1. interstitial indium near the interface between amorphous HfO2 and the underlying amorphous InGaZn4O7, 0.4 Å from interface 1 in a-HfO2, bonded to 4 O for q = +3 and to 3 O for q = +1: HSE06 (remark: one site in one model; one charge is only metastable; includes a wider rearrangement of the stack; the defect moves or rebonds away from this site; not converged with the cell's size; its depth differs with its charge; this method missed its lab check; includes rebonding) mass-weighted displacement ΔQ between the charge states (+3/+1) 76.0 amu^½ Å
2. 4H-SiC, O_{i}–C_{i} center, μ_tot(q = -1) = 1 μB, μ_tot(q = -2) = 0 μB: HSE06 mass-weighted displacement ΔQ between the charge states (-1/-2) 2.94 amu^½ Å, largest displacement of an atom between the charge states (-1/-2) 0.45 Å
3. h-BN [No. 194], point defect V_{B}, μ_tot(q = 0) = 1 μB, μ_tot(q = -1) = 2 μB: r²SCAN (remark: may be a broken-symmetry spin state) mass-weighted displacement ΔQ between the charge states (0/-1) 0.67 amu^½ Å, largest displacement of an atom between the charge states (0/-1) 0.08 Å
4. wurtzite AlN, V_{Al}–Ca_{Al} center, total magnetic moment 1 μB for q = -1 and 2 μB for q = -2, metastable configuration at q = -1: DD-r²SCAN (remark: may be a broken-symmetry spin state; the pair isn't bound at some charges) mass-weighted displacement ΔQ between the charge states (-1/-2) 1.37 amu^½ Å, largest displacement of an atom between the charge states (-1/-2) 0.12 Å
5. alpha-quartz SiO2, Li_{i}–C_{O} center, total magnetic moment 1 μB for q = +2 and 2 μB for q = +1, metastable configuration at q = +1: HISS (remark: one charge is never the lowest (negative U); the pair isn't bound at some charges) mass-weighted displacement ΔQ between the charge states (+2/+1) 9.30 amu^½ Å, largest displacement of an atom between the charge states (+2/+1) 1.07 Å
6. β-Si3N4 [P63/m], C on N's site next to a vacancy of N, on the N site with 3 Si neighbours at a mean 1.74 Å and the N site with 3 Si neighbours at a mean 1.74 Å, net spin 0 μB at charge -2 and 1 μB at charge -3: DD-r²SCAN (remark: the pair isn't bound at some charges) mass-weighted displacement ΔQ between the charge states (-2/-3) 1.47 amu^½ Å, largest displacement of an atom between the charge states (-2/-3) 0.17 Å
7. wurtzite GaN [P63mc], P on N's site next to interstitial H, net spin 1 μB at charge 0 and 0 μB at charge -1, in a metastable form at charge -1: r²SCAN (remark: one charge is never the lowest (negative U)) mass-weighted displacement ΔQ between the charge states (0/-1) 2.36 amu^½ Å, largest displacement of an atom between the charge states (0/-1) 0.53 Å
8. ZnGaInO4 [No. 10], O_{i}–Sn_{In} center, with an ordered cation distribution, In sublattice site surrounded by 6 O at 2.19 Å on average, net spin moment 1 μB when the charge is 0 and 0 μB when it is -1: HSE06 (remark: one charge is never the lowest (negative U); it has rearranged away from the named sites; the pair isn't bound at some charges) mass-weighted displacement ΔQ between the charge states (0/-1) 7.45 amu^½ Å, largest displacement of an atom between the charge states (0/-1) 0.96 Å